Simulation summary

Calculations on orthorhombic Ba5Ti4VO15 in Cmmm, no. 65 with r2SCAN yield a net magnetization of 0.04 μB/atom.

Calculations on hexagonal ScMn6Sn6 in P6/mmm, no. 191 with PBEsol yield a net magnetization of 0.98 μB/atom.

With r2SCAN, we obtain for trigonal NiI3O9 in P3, no. 143 a net magnetization of 0.07 μB/atom.

With HSE06, we obtain for KCoF3 in P4/mmm (at 1.5 GPa) a net magnetization of 0.00 μB/atom.

With PBE, we obtain for hexagonal VWSe4 in P-6m2, no. 187 (keeping the TaWSe4 lattice) a net magnetization of 0.15 μB/atom.

With PBEsol, we obtain for orthorhombic Ni4O5 in Cmcm, no. 63 a net magnetization of 0.05 μB/atom.

With WC, we obtain for rock-salt erbium monosulfide (remark: not the ground state) a net magnetization of 1.11 μB/atom.

Calculations on a 2D slab of MnNiP2S6 (ε = +2% along the shortest lattice translation, zero transverse strain) with PBE yield a net magnetization of 0.70 μB/atom.

With vdW-DF-cx, we obtain for orthorhombic Pb2ZrRuO6 in Pmm2, no. 25 (remark: doubtful: the run may have ended in a false, metastable or unconverged electronic or spin state) a net magnetization of 0.00 μB/atom.

With PBE, we obtain for tetragonal Lu5Ni2Sb in I4/mcm, no. 140 a net magnetization of 0.00 μB/atom.

Calculations on MnBi2Te4 in R-3m (+1.5% biaxial strain in the (0001) plane) with LDA yield a net magnetization of 0.71 μB/atom.

Calculations on MgCrO2 in R-3m with PBEsol (remark: not the ground state; doubtful) yield a net magnetization of 0.55 μB/atom.